Calculated properties

Compound & Space group & Case & Theory & Remark & Electron effective mass [electron masses] \\
\hline
Ga4Al3Sb4As3 & Imm2 & - & hybrid DFT (HSE06) & - & 0.09 \\
MgZnSe2 & P3m1 & - & vdW-DF-C09 & - & 0.14 \\
AgGaO2 & Pna2_1 & (100) plane strained biaxially by +1%, remaining dimensions unchanged & DFT-PBEsol & doubtful: the gap is so narrow that the bands may be inverted & 0.19 \\
B2SbAs & P-4m2 & - & mBJ & - & 0.36 \\
Na2MgSiS4 & I-42m & - & TASK & - & 0.67 \\
AgSbS16F6 & C2/c & at 0.5 gigapascals & DFT (LDA) & - & 2.81 \\
Ga2SnGeO7 & Cm & cell parameters taken from In2SnGeO7 & DFT (r2SCAN) & - & 0.22 \\
perovskite CdTiO3 & Pnma & - & mBJ & doubtful & 1.11 \\